DFT results

Crystal & Symmetry & Theory & Surface energy [J/m²] \\
\hline
(0001) Co3Ni surface & P63/mmc & r²SCAN & 2.4 \\